Simulation summary

ωB97X-D3(BJ) run on gaseous Te2⁺, doublet, cation of: ditellurium finished: Te-Te internuclear distance = 2.433 Å